First-principles data

At the LDA level, PZT 50/50 (Pb2ZrTiO6) (space group Amm2) (-2% axial strain in the [010] direction) shows a mean electron effective mass of 0.32 electron masses.
According to HSE06@PBE, 4H-ZnS (space group P63mc) (+1.5% biaxial strain in the (0001) plane) has a calculated smallest direct gap of 3.209 eV. Measurements on unstrained ZnS (4H, P63mc) find a band gap of 3.85 eV.
According to PBEsol, Ge2Si (space group C2/m) (+1% biaxial strain parallel to (001)) has a longest distance from Si to its first shell of neighbours of 2.425 Å and a strain normal to the (001) plane of -0.620 %.
According to HSE06, an ultrathin sheet of ordered Sn0.5Ge0.5Te (+1% in-plane biaxial strain) (remark: doubtful) has an ionization potential of 4.20 eV.
At the PBEsol level, Ag5F3Cl2 (space group R-3m) (under 3 GPa) shows a density of states within about 0.2 eV of the Fermi level of 0.186 states/eV per atom.
According to PW91, tin lead silicide (Sn2Pb3Si3) (space group Pm) (under 3 GPa) has a density of states within about 0.2 eV of the Fermi level of 0.378 states/eV per atom.
According to PBEsol, a sheet of HfZrSe4 has an electron affinity of 5.16 eV.
According to PBE, ordered Ge0.5Si2.5N4 (space group Pm) (-1.5% axial strain in the [010] direction) (remark: without LO-TO splitting) has a highest zone-center phonon frequency of 1028 cm⁻¹.
At the PBE0@PBE level, Mg2SiGeO6 (space group R3) (+1.5% biaxial strain parallel to (0001)) shows a calculated band gap of 7.22 eV.
At the HSE06+D3(BJ) level, geikielite (magnesium titanate) (space group R-3) shows a calculated band gap of 5.34 eV. Experimentally, it has a band gap of 3.7 eV (geikielite).
At the PBEsol level, an ultrathin sheet of NaSbBr4 shows a calculated smallest direct gap of 2.180 eV.
At the PBE+D3(BJ) level, ordered Sn0.5Ge0.5Se2 (space group P2/m) (+1.5% biaxial strain parallel to (100)) shows a lattice constant a of 5.763 Å, a lattice constant b of 3.778 Å, a lattice constant c of 6.564 Å, a density of 5.893 g/cm³, a mean distance to the nearest neighbour of 2.638 Å and a shortest distance from Ge to its first shell of neighbours of 2.620 Å.